Calculated properties

crystal & symmetry & system & method & result \\
\hline
rhombohedral lead tin titanium oxide Pb$_{2}$SnTiO$_{6}$ & #160 & - & MACE-MPA-0 (machine-learned potential) & min. optical phonon freq. at Γ (imag. as negative) -99.07 cm⁻¹ \\
wurtzite GaAs & #186 & (0001) in-plane biaxial strain of +3%, no out-of-plane cell relaxation & MACE-MPA-0 (machine-learned potential) & min. optical phonon freq. at Γ (imag. as negative) 58.46 cm⁻¹ \\
tetragonal Ti$_{2}$CN & #123 & under uniaxial strain of +1.6% in the [100] direction & GFN1-xTB (tight binding) & min. optical phonon freq. at Γ (imag. as negative) 225.6 cm⁻¹ \\
tetragonal sodium zinc arsenide NaZnAs & #129 & +2.25% biaxial strain parallel to (001) & SevenNet-l3i5 (machine-learned potential) & min. optical phonon freq. at Γ (imag. as negative) 79.95 cm⁻¹ \\
hexagonal magnesium zinc oxide MgZnO$_{2}$ & #187 & -0.5% biaxial strain parallel to (10$\bar{1}$0) & PBEsol & min. optical phonon freq. at Γ (imag. as negative) 197.3 cm⁻¹; mean electronic dielectric constant ε$_{∞}$ 3.908; polarization-averaged long-wavelength refractive index 1.977 \\
1T-HfS2 & P-3m1 & - & LDA & min. optical phonon freq. at Γ (imag. as negative) 155.7 cm⁻¹ \\
orthorhombic tungsten molybdenum silicide WMo$_{2}$Si$_{6}$ & #21 & under uniaxial strain of +2% in the [100] direction & PBE & min. optical phonon freq. at Γ (imag. as negative) 164.2 cm⁻¹ \\
tetragonal SnGe$_{4}$Se$_{2}$Te$_{3}$ & #107 & - & PET-OMat-S (machine-learned potential) & min. optical phonon freq. at Γ (imag. as negative) -101.2 cm⁻¹ \\
tetragonal KAg$_{2}$PS$_{4}$ & #121 & +2% biaxial strain parallel to (100) & PBEsol & min. optical phonon freq. at Γ (imag. as negative) 17.71 cm⁻¹; mean electronic dielectric constant ε$_{∞}$ 6.200; polarization-averaged long-wavelength refractive index 2.490 \\
monoclinic scandium gallium aluminum nitride ScGaAl$_{2}$N$_{4}$ & #6 & +0.8% biaxial strain parallel to (001) & PBE & min. optical phonon freq. at Γ (imag. as negative) 151.9 cm⁻¹; mean electronic dielectric constant ε$_{∞}$ 5.576; polarization-averaged long-wavelength refractive index 2.361 \\
trigonal Zn$_{4}$S$_{3}$Se & #156 & at a pressure of 4.5 GPa & Stillinger-Weber (force field) & min. optical phonon freq. at Γ (imag. as negative) 67.75 cm⁻¹ \\
A15 Ta$_{3}$Au & - & - & PET-OMat-S (machine-learned potential) & min. optical phonon freq. at Γ (imag. as negative) 60.37 cm⁻¹ \\